Calculated properties

cobalt(II) selenide (CoSe), isolated sheet, bilayer, parallel stacking, Se above a hollow site
functional: r2SCAN
work function φ: 4.48 eV

InSb2Se, sheet, two layers, parallel, Sb over In
functional: HSE06+D3(BJ)
remark: doubtful
work function φ: 5.38 eV

Ti2PSe2, isolated sheet, bilayer, one layer rotated by 180°, Se directly above P
functional: r2SCAN+D3(BJ)
work function φ: 5.44 eV

GaNi3Te2, isolated sheet
functional: HISS
remark: doubtful
work function φ: 4.67 eV

NbSeTe, isolated sheet
functional: r2SCAN+rVV10
remark: doubtful
work function φ: 5.20 eV

nickel(II) telluride (NiTe), isolated sheet, bilayer, one layer rotated by 180°, Te directly above Ni
functional: r2SCAN+D3(BJ)
work function φ: 4.72 eV

Ta2CSeTe, isolated sheet
functional: HSE06+D3(BJ)
remark: doubtful
work function φ: 5.03 eV

MnSeTe, isolated sheet
functional: r2SCAN+rVV10
remark: doubtful
work function φ: 4.78 eV

NbTaCSe2, isolated sheet, bilayer, one layer rotated by 180°, Se directly above Nb
functional: v2-sregTM
remark: doubtful
work function φ: 5.13 eV

Mn2SSe2, isolated sheet, bilayer, one layer rotated by 180°, Se directly above S
functional: LDA
work function φ: 5.25 eV

ZnPbSe2, isolated sheet, two monolayers stacked with a 180° twist, selenium over hollow sites
functional: PBEsol
remark: doubtful
work function φ: 2.78 eV

BiHfTe, isolated sheet, bilayer, parallel stacking, Te over Te
functional: LDA
remark: doubtful
work function φ: 4.88 eV